Computed values

Task: estimate the HSE06 result for Ca6Sn2NF in Fm-3m.
Answer: lattice constant a 9.822 Å, density 3.581 g/cm³, mean distance to the nearest neighbour 2.603 Å and mean distance from Sn to its 12 nearest neighbours 3.474 Å

Task: estimate the r2SCAN result for Lu$_\text{Au}$ in auricupride (AuCu$_{3}$) (1/8 substitution).
Answer: lattice constant a 3.757 Å, mean distance from the doped site to its 12 nearest neighbours 2.703 Å and change in volume per atom 1.608 %

As measured, Cu9Al4 (P-43m) has a = 8.69 Å (γ2 (D8_3), phase in aluminium bronze).
Task: estimate the r2SCAN result for Cu$_{9}$Al$_{4}$ in P$\bar{4}$3m, no. 215.
Answer: lattice constant a 8.624 Å

Task: estimate the PBEsol result for Fe$_\text{Ag}$ (6-fold site) in Ag$_{4}$TeO$_{4}$S in P2$_{1}$3, no. 198 (1/16 substitution).
Answer: lattice constant a 8.654 Å, mean distance from the doped site to its nearest neighbour 2.010 Å and change in volume per atom 0.275 %

Task: estimate the PBEsol result for CoSn$_{4}$ in I4$_{1}$/acd, no. 142.
Answer: lattice constant a 6.138 Å, lattice constant c 23.01 Å, density 8.180 g/cm³, mean distance to the nearest neighbour 2.660 Å and shortest distance between two atoms 2.660 Å

Task: estimate the r2SCAN result for CrFeCo$_{2}$ in P4/mmm, no. 123 (remark: doubtful).
Answer: lattice constant a 3.567 Å and lattice constant c 3.585 Å

Task: estimate the r2SCAN result for Ca$_\text{Lu}$ in Lu$_{2}$Ti$_{2}$O$_{7}$ in C2/m, no. 12 (1/6 substitution).
Answer: lattice constant a 6.599 Å, lattice constant b 9.270 Å, lattice constant c 5.239 Å, mean distance from the doped site to its 6 nearest neighbours 2.332 Å and change in volume per atom 0.925 %

Q: What does r2SCAN give for Ga substituting for As in Sc10Sb3As3 in P-62m (1 in 6)?
A: The lattice constant a is 8.192 Å, the lattice constant c is 5.856 Å, the mean distance from the doped site to its 11 nearest neighbours is 3.030 Å and the change in volume per atom is 0.599 %.

Q: What does r2SCAN give for Au substituting for Li in Li3SrTa4O12 in Im-3 (1 in 6)?
A: The lattice constant a is 7.714 Å, the mean distance from the doped site to its 4 nearest neighbours is 2.334 Å and the change in volume per atom is 2.545 %.

Q: What does r2SCAN give for Ru$_\text{Rh}$ (site 2 of 2) in SrRh$_{2}$P$_{2}$ in P3$_{2}$21, no. 154 (1/12 substitution)?
A: The lattice constant a is 6.727 Å, the lattice constant c is 7.057 Å, the mean distance from the doped site to its 4 nearest neighbours is 2.274 Å and the change in volume per atom is -0.069 %.

Task: estimate the r2SCAN result for Li$_\text{Ni}$ in ScMnNi$_{4}$ in F$\bar{4}$3m, no. 216 (1/16 substitution).
Answer: lattice constant a 6.739 Å, mean distance from the doped site to its 6 nearest neighbours 2.379 Å and change in volume per atom 0.449 %

Q: What does r2SCAN+D3(BJ) give for ZrTi2Sn2S10 in P3m1?
A: The lattice constant a is 3.571 Å and the lattice constant c is 29.11 Å.

Q: What does r2SCAN give for Ru$_\text{Co}$ in CoNiSi$_{4}$ in Pmmn, no. 59 (1/4 substitution)?
A: The lattice constant a is 3.790 Å, the lattice constant b is 5.402 Å, the lattice constant c is 7.597 Å, the mean distance from the doped site to its 8 nearest neighbours is 2.400 Å and the change in volume per atom is 2.598 %.

Task: estimate the r2SCAN result for Fe$_\text{Sn}$ in Sn$_{2}$TiO$_{4}$ in P4$_{2}$/mbc, no. 135 (1/8 substitution).
Answer: lattice constant a 8.503 Å, lattice constant c 5.956 Å, mean distance from the doped site to its 3 nearest neighbours 1.867 Å and change in volume per atom -0.171 %

Q: What does r2SCAN+D3(BJ) give for Zr4TaS10 in C2/m?
A: The lattice constant a is 31.26 Å, the lattice constant b is 3.597 Å, the lattice constant c is 5.854 Å, the density is 4.371 g/cm³, the mean distance to the nearest neighbour is 2.521 Å and the β of the conventional cell is 90.03 °.

Task: estimate the HSE06 result for Ga$_{4}$Al$_{3}$P$_{2}$As$_{5}$ in Cm, no. 8.
Answer: lattice constant a 13.18 Å, lattice constant b 3.977 Å and lattice constant c 11.91 Å